Simulation summary

Task: estimate the r²SCAN+rVV10 result for the reaction SnCl4(g) + H* → SnCl3* + HCl(g) (exchange with a surface group; the two bonds swap partners) at a surface Si atom on H/Si(111) (1.15 nm² cell) (remark: other bonds change too).
Answer: zero-point energy correction to the activation barrier from the adsorbed state -0.10 eV, vibrational zero-point contribution to the saddle-point energy relative to the reactants at infinite separation -0.09 eV and ZPE(separated products) − ZPE(separated reactants) -0.04 eV

Q: What does r²SCAN+rVV10 give for the reaction O-H* + O-AlMe2* → (O)2AlMe* + CH4 (later ligand exchange; following O-H* + AlMe3 → O-AlMe2* + CH4; the grafted Al is bonded to one O and one OH of the surface) on a-SiO2 with 4.1 OH/nm² (1.45 nm² cell) (remark: one patch of a glass that a learned potential made)?
A: The ZPE correction to the barrier is -0.08 eV and the zero-point vibrational energy (ZPVE) correction to the reaction energy for forming the separated products is -0.05 eV.